First-principles data

HISS gives a nearest-neighbor C$_{\mathrm{Si}}$–V$_{\mathrm{Si}}$ pair in 4H-carborundum (space group P6$_3$mc, No. 186) (on the hexagonal site of Si and the quasi-cubic site of Si, net spin 2 μB at charge -2 and 1 μB at charge -3) (remark: the spin is unsure; such barriers missed their lab check, and real ones can be far lower) a classical electron trapping barrier from configuration-coordinate potential energy curves, defect charge -2 before capture of 0.01 eV and a non-radiative electron-capture barrier by Marcus theory, starting from charge state -2 of 0.01 eV.